Computed values

r²SCAN gives W2MoAu2Si5 (P4/nmm) a net moment of 0.00 μB per atom.